formula  system  method  remark  result
α-cristobalite SiO2(101) surface with 4.9 Si-H groups per nm²  reaction Si-H* + SiMe3(NMe2) → Si-NMe2* + SiHMe3 (SiMe3(NMe2) = (dimethylamino)trimethylsilane), 1.63 nm² cell, gas at 10 Pa  transition-state theory on rev-vdW-DF2//r²SCAN+rVV10  this method missed its lab check on sticking probabilities  Arrhenius activation energy of the reaction from the adsorbed state at 250 °C 1.48 eV; log k (base 10, k in s⁻¹) for the surface reaction from the adsorbed state at 250 °C -4.2; log10 of the reverse rate constant in s⁻¹ at 250 °C -6.6; log10 of the reactive sticking coefficient at 250 °C -18.6
amorphous Si3N4 surface with 4.3 NH2 nm⁻² and 4.3 NH nm⁻²  reaction N-H* + MoO2Cl2 → N-MoO2Cl* + HCl at a full inhibitor layer of benzoic acid (bound by PhCOOH + NH2* → C7H5O2* + NH3; 4.3 per nm²), less one molecule per cell,, 1.16 nm² cell, gas at 10 Pa  transition-state theory on HSE06-D3(BJ)//r²SCAN+rVV10  not checked against measurements; an unconfirmed saddle; its edge-sharing tetrahedra may be unusually reactive; one patch of a glass that a learned potential made; the slab has a lower form; with estimated vibrations  Arrhenius activation energy of the reaction from the adsorbed state at 400 °C 0.97 eV; log k (base 10, k in s⁻¹) for the surface reaction from the adsorbed state at 400 °C 4.7; log10 of the reverse rate constant in s⁻¹ at 400 °C 10.9; log10 of the reactive sticking coefficient at 400 °C -7.1
a-HfO2 with a surface OH coverage of 6.7 per nm²  reaction [C5H7O2]* + HfCp2Cl2 → Cl* + [C5H7O2]Hf(C5H5)2Cl* (HfCp2Cl2 = dichlorobis(cyclopentadienyl)hafnium) at a full inhibitor layer of acetylacetone (enol) (bound by Hacac + OH* → C5H7O2* + H2O; 3.3 per nm²), less one molecule per cell,, 1.19 nm² cell, gas at 10 Pa  transition-state theory on HSE06-D3(BJ)//r²SCAN+rVV10  not checked against measurements; one patch of a glass that a learned potential made; with estimated vibrations  Arrhenius activation energy of the reaction from the adsorbed state at 250 °C 1.04 eV; log k (base 10, k in s⁻¹) for the surface reaction from the adsorbed state at 250 °C 3.4; log10 of the reverse rate constant in s⁻¹ at 250 °C 7.9; log10 of forward reaction events per site per second at 250 °C, disregarding the reverse reaction -3.9
a-Al2O3 surface covered with fluorine at 7.2 atoms/nm²  reaction MoF6 → MoF5* + F*, 1.11 nm² cell, gas at 10 Pa  transition-state theory on r²SCAN+rVV10  this method missed its lab check on sticking probabilities; a lower, reacted state exists; includes a rearrangement of the surface; one patch of a glass that a learned potential made; the slab has a lower form  Arrhenius activation energy of the reaction from the adsorbed state at 250 °C 0.15 eV; log10 of the prefactor of the reaction from the adsorbed state in s⁻¹ at 250 °C 13.6; log k (base 10, k in s⁻¹) for the surface reaction from the adsorbed state at 250 °C 12.2; log10 of forward reaction events per site per second at 250 °C, disregarding the reverse reaction 4.2
a-WO3 surface (4.1 OH nm⁻²) representing the native oxide of tungsten  reaction O-H* + MoO2Cl2 → O-MoO2Cl* + HCl at a full inhibitor layer of (dimethylamino)trimethylsilane (bound by SiMe3(NMe2) + H* → SiC3H9* + C2H7N; 2.7 per nm²), less one molecule per cell,, 1.46 nm² cell, gas at 10 Pa  transition-state theory on r²SCAN+rVV10  not checked against measurements; one patch of a glass that a learned potential made; with estimated vibrations  Arrhenius activation energy of the reaction from the adsorbed state at 400 °C 1.34 eV; log10 of the prefactor of the reaction from the adsorbed state in s⁻¹ at 400 °C 13.2; log k (base 10, k in s⁻¹) for the surface reaction from the adsorbed state at 400 °C 3.2; log10 of the reverse rate constant in s⁻¹ at 400 °C 10.4; log10 of the reactive sticking coefficient at 400 °C -9.3
clean (0001) surface of ruthenium  reaction HfCl4 → HfCl3* + Cl* at a full inhibitor layer of benzotriazole (bound by benzotriazole → C6H5N3*; 1.9 per nm²), 1.57 nm² cell, gas at 10 Pa  transition-state theory on r²SCAN+rVV10  not checked against measurements; with estimated vibrations  Arrhenius activation energy of the reaction from the adsorbed state at 250 °C 0.33 eV; log10 of the prefactor of the reaction from the adsorbed state in s⁻¹ at 250 °C 13.1; log k (base 10, k in s⁻¹) for the surface reaction from the adsorbed state at 250 °C 10.0; log10 of the reverse rate constant in s⁻¹ at 250 °C 11.5; log10 of forward reaction events per site per second at 250 °C, disregarding the reverse reaction 4.1
a-Ta2O5 with a surface OH coverage of 4.7 per nm²  reaction O-[C4H12NSi]* + Ru(EtCp)2 → O-Ru(EtCp)* + [C4H12NSi]EtCp (Ru(EtCp)2 = bis(ethylcyclopentadienyl)ruthenium) at a full inhibitor layer of bis(dimethylamino)dimethylsilane (bound by SiMe2(NMe2)2 + H* → SiC4H12N* + C2H7N; 3.1 per nm²), 1.27 nm² cell, gas at 10 Pa  transition-state theory on rev-vdW-DF2//r²SCAN+rVV10  not checked against measurements; from a constrained structure, not a true saddle; one patch of a glass that a learned potential made; the slab has a lower form; with estimated vibrations  Arrhenius activation energy of the reaction from the adsorbed state at 250 °C 5.82 eV; log k (base 10, k in s⁻¹) for the surface reaction from the adsorbed state at 250 °C -44.0; log10 of the reactive sticking coefficient at 250 °C -58.1
bare Mo(110)  reaction Ru(C6H6)(chd) → Ru(C6H6)* + chd* (Ru(C6H6)(chd) = (benzene)(1,3-cyclohexadiene)ruthenium), 1.12 nm² cell, gas at 10 Pa  transition-state theory on r²SCAN+rVV10  this method missed its lab check on sticking probabilities; crowded by its periodic images; from a constrained structure, not a true saddle; the adsorbed molecule has a nearly broken bond; with estimated vibrations  Arrhenius activation energy of the reaction from the adsorbed state at 250 °C 0.82 eV; log10 of the prefactor of the reaction from the adsorbed state in s⁻¹ at 250 °C 13.0; log k (base 10, k in s⁻¹) for the surface reaction from the adsorbed state at 250 °C 5.1; log10 of forward reaction events per site per second at 250 °C, disregarding the reverse reaction 4.1
clean TiN(100) surface  reaction Ru(chd)(CO)3 → Ru(chd)(CO)2* + CO* (Ru(chd)(CO)3 = tricarbonyl(1,3-cyclohexadiene)ruthenium) at a full inhibitor layer of pyridine (bound by pyridine → C5H4N* + ½ H2; 4.5 per nm²), 1.78 nm² cell, gas at 10 Pa  transition-state theory on rev-vdW-DF2//r²SCAN+rVV10  not checked against measurements; a higher saddle may lie on the way; from a constrained structure, not a true saddle; its electronic state is in doubt; with estimated vibrations  Arrhenius activation energy of the reaction from the adsorbed state at 250 °C 2.26 eV; log k (base 10, k in s⁻¹) for the surface reaction from the adsorbed state at 250 °C -10.4; log10 of forward reaction events per site per second at 250 °C, disregarding the reverse reaction -21.0
bare W(110)  reaction [S]* + HfCp2Me2 → Me* + [S]Hf(C5H5)2Me* (HfCp2Me2 = bis(cyclopentadienyl)dimethylhafnium) at a full inhibitor layer of butanethiol (bound by BuSH → C4H9* + S* + ½ H2; 2.7 per nm²), 1.48 nm² cell, gas at 10 Pa  transition-state theory on optB88-vdW//r²SCAN+rVV10  not checked against measurements; from a constrained structure, not a true saddle; with estimated vibrations  Arrhenius activation energy of the reaction from the adsorbed state at 250 °C 1.17 eV; log k (base 10, k in s⁻¹) for the surface reaction from the adsorbed state at 250 °C -1.3; log10 of the reverse rate constant in s⁻¹ at 250 °C 11.7; log10 of forward reaction events per site per second at 250 °C, disregarding the reverse reaction -6.8
hydroxylated monoclinic ZrO2 (-111) surface with a bridging OH density of 4.5 nm⁻²  reaction O-H* + MoO2Cl2 → O-MoO2Cl* + HCl at a full inhibitor layer of acetylacetone (enol) (bound by Hacac + OH* → C5H7O2* + H2O; 3.0 per nm²), 1.33 nm² cell, gas at 10 Pa  transition-state theory on optB88-vdW//r²SCAN+rVV10  not checked against measurements; with estimated vibrations  Arrhenius activation energy of the reaction from the adsorbed state at 400 °C 1.12 eV; log k (base 10, k in s⁻¹) for the surface reaction from the adsorbed state at 400 °C 4.9; log10 of the reverse rate constant in s⁻¹ at 400 °C 5.6; −kB d ln k_des/d(1/T) of the gaseous product at 400 °C 0.44 eV; log10 of the desorption rate constant of the gaseous product in s⁻¹ at 400 °C 11.9; log10 of the reactive sticking coefficient at 400 °C -8.4
bare Cu(111)  reaction RuCpEt(CO)2 → Ru(C5H5)Et(CO)* + CO* (RuCpEt(CO)2 = dicarbonyl(cyclopentadienyl)(ethyl)ruthenium), 0.88 nm² cell, gas at 10 Pa  transition-state theory on r²SCAN+rVV10  this method missed its lab check on sticking probabilities  Arrhenius activation energy of the reaction from the adsorbed state at 250 °C 0.11 eV; log10 of the prefactor of the reaction from the adsorbed state in s⁻¹ at 250 °C 11.6; log k (base 10, k in s⁻¹) for the surface reaction from the adsorbed state at 250 °C 10.5; log10 of the reverse rate constant in s⁻¹ at 250 °C 8.0; log10 of forward reaction events per site per second at 250 °C, disregarding the reverse reaction 4.1